We ran HSE06 + spin-orbit coupling on InAs0.375P0.625/Si0.125Ge0.75Sn0.125 on In0.5Ga0.5As(110) and found that its hole barrier from the first layer into the second is -0.790 eV, its theoretical first layer's gap is 0.982 eV and its theoretical second layer's gap is 0.0781 eV.
We ran HSE06 + spin-orbit coupling on the AlₓGa₁₋ₓN (x = 0.625)–AlₓGa₁₋ₓN (x = 0.1875) heterointerface (substrate: Al₀.₆₂₅Ga₀.₃₇₅N(0001)) (remark: this method failed a lab check: barrier for holes) and found that its hole barrier from the first layer into the second is -0.404 eV.
We ran a dielectric-dependent hybrid + spin-orbit coupling on the KₓNa₁₋ₓSbO₃ (x = 0.5)–strontium titanate heterointerface (substrate: La₀.₅Y₀.₅Ga₀.₂₅Sc₀.₇₅O₃(001)) and found that its hole barrier from the first layer into the second is -0.863 eV, its theoretical first layer's gap is 2.19 eV and its theoretical second layer's gap is 3.40 eV.
When the β-(InₓGa₁₋ₓ)₂O₃ (x = 0.125)–β-Al₁.₂₅In₀.₂₅Ga₀.₅O₃ heterointerface (substrate: β-Al₀.₂₅In₀.₂₅Ga₁.₅O₃(001)) is calculated with a dielectric-dependent hybrid + spin-orbit coupling (remark: this method failed a lab check: barrier for holes), the hole barrier from the first layer into the second is 0.244 eV.